## first transition state in the aqueous cleavage of the Si-Si bond of Si(OH)F-Si on an edge of a ten-atom cage cut from silicon and capped with H, as on a (100) face (a cluster model of silicon) by F⁻, 3 further explicit waters, etchant at 1 mol/L, associative path; at this point: Si-F forms
B3LYP-D4/C-PCM results
Si(central)–Si(leaving) bond length: 2.350 Å
imaginary frequency magnitude: 89 cm-1
Si···F distance for the bond being formed: 2.361 Å
entering group–reaction centre–leaving group angle: 84 degrees

## first intermediate in the aqueous cleavage of the Si-Si bond of SiF3-SiH3 (a cluster model of silicon) by HF2⁻, 3 further explicit waters, etchant at 1 mol/L, associative path; at this point: adduct
B3LYP-D4/C-PCM results
Si(central)–Si(leaving) bond length: 2.345 Å

## the second transition state in the aqueous cleavage of the Si-Si bond of Si(OH)3-SiH3 (a cluster model of silicon) by water (helped by HF), 3 further explicit waters, etchant at 1 mol/L, associative path; at this point: Si-Si breaks and 5 H transfers
B3LYP-D4/C-PCM results
Si(central)–Si(leaving) bond length: 3.141 Å
imaginary frequency magnitude: 129 cm-1

## SiH<sub>2</sub>(OH)-Si(OH)<sub>3</sub> in water, starting species, no attack yet on the dash-marked bond
B3LYP-D4/C-PCM results
Si(central)–Si(leaving) bond length: 2.342 Å

## second transition state in the aqueous cleavage of the Si-Si bond of SiHF2-SiH3 (a cluster model of silicon) by HF, 3 further explicit waters, etchant at 1 mol/L, associative path; at this point: Si-Si breaks and H transfer
B3LYP-D4/C-PCM results
Si(central)–Si(leaving) bond length: 3.064 Å
imaginary frequency magnitude: 143 cm-1

## TS for gas-phase activation of Si<sub>2</sub>H<sub>6</sub> by Pt(CH<sub>2</sub>CHCH<sub>2</sub>)<sub>2</sub> via oxidative addition to form Pt(CH<sub>2</sub>CHCH<sub>2</sub>)<sub>2</sub>(SiH<sub>3</sub>)<sub>2</sub>, S = 0 pathway
ωB97X-D3(BJ) results
scissile Si–Si bond length: 2.43 Å
Si-Si Mayer bond order (breaking bond): 0.83
incipient Pt–Si bond distance: 2.69 Å
Mayer bond index for the forming Pt-Si bond: 0.30

## intermediate in the aqueous cleavage of the Si-Si bond of Si(SiH3)2(OH)-SiH3 (a cluster model of silicon) by water (helped by HF), 3 further explicit waters, etchant at 1 mol/L, associative path; at this point: adduct
B3LYP-D4/C-PCM results
Si(central)–Si(leaving) bond length: 2.509 Å

## intermediate in the aqueous cleavage of the Si-Si bond of SiH3-SiH3 (a cluster model of silicon) by water (helped by H3PO4), 3 further explicit waters, etchant at 1 mol/L, direct path with no adduct; at this point: with the bond broken and a new group on the center
B3LYP-D4/C-PCM results
Si(central)–Si(leaving) bond length: 4.273 Å
new Si–O bond length: 1.670 Å
angle between the newly formed bond and the leaving-group bond: 40 degrees

## second transition state in the aqueous cleavage of the Si-Si bond of Si(BH3⁻)(SiH3)(OH)-SiH3 (a cluster model of silicon with boron) by HF2⁻, 3 further explicit waters, etchant at 1 mol/L, direct path with no adduct; at this point: 3 H transfers
B3LYP-D4/C-PCM results
remark: continuum solvation is poor at so high a charge
Si(central)–Si(leaving) bond length: 4.087 Å
imaginary frequency magnitude: 1054 cm-1

## second intermediate in the aqueous cleavage of the Si-Si bond of Si(OH)3-SiH3 (a cluster model of silicon) by HO2⁻ (keeping its O-O bond), 3 further explicit waters, etchant at 1 mol/L, associative path; at this point: with the bond broken and a new group on the center
B3LYP-D4/C-PCM results
Si(central)–Si(leaving) bond length: 4.134 Å

## second intermediate in the aqueous cleavage of the Si-Si bond of SiH(SiH3)(OH)-SiH3 (a cluster model of silicon) by OH⁻, 3 further explicit waters, etchant at 1 mol/L, associative path; at this point: with the bond broken and a new group on the center
B3LYP-D4/C-PCM results
Si(central)–Si(leaving) bond length: 4.172 Å

## second transition state in the aqueous cleavage of the Si-Si bond of Si(OH)F2-SiH3 (a cluster model of silicon) by water, 3 further explicit waters, in pure water, associative path; at this point: Si-Si breaks and 3 H transfers
B3LYP-D4/C-PCM results
Si(central)–Si(leaving) bond length: 3.273 Å
imaginary frequency magnitude: 166 cm-1

## the first transition state in the aqueous cleavage of the Si-Si bond of SiH2-SiH2 in the ring SiH2(SiH2)4 (a cluster model of amorphous silicon) by F⁻, 3 further explicit waters, etchant at 1 mol/L, associative path; at this point: Si-F forms
B3LYP-D4/C-PCM results
Si(central)–Si(leaving) bond length: 2.349 Å
imaginary frequency magnitude: 97 cm-1
Si···F distance for the bond being formed: 2.155 Å
entering group–reaction centre–leaving group angle: 88 degrees

## the first intermediate in the aqueous cleavage of the Si-Si bond of Si(OH)3-SiH2OH (a cluster model of silicon) by F⁻, 3 further explicit waters, etchant at 1 mol/L, associative path; at this point: adduct
B3LYP-D4/C-PCM results
Si(central)–Si(leaving) bond length: 2.350 Å
new Si–F bond length: 1.811 Å
angle between the newly formed bond and the leaving-group bond: 81 degrees

## first intermediate in the aqueous cleavage of the Si-Si bond of Si(OSiH3)3-SiH3 (a cluster model of silicon under its native oxide) by water, 3 further explicit waters, in pure water, associative path; at this point: adduct
B3LYP-D4/C-PCM results
Si(central)–Si(leaving) bond length: 2.350 Å

## first transition state in the aqueous cleavage of the Si-Si bond of Si(OH)3-SiH3 (a cluster model of silicon) by HF2⁻, 1 further explicit water, etchant at 1 mol/L, associative path; at this point: Si-F forms
B3LYP-D4/C-PCM results
Si(central)–Si(leaving) bond length: 2.330 Å
imaginary frequency magnitude: 117 cm-1
Si···F distance for the bond being formed: 2.223 Å
entering group–reaction centre–leaving group angle: 76 degrees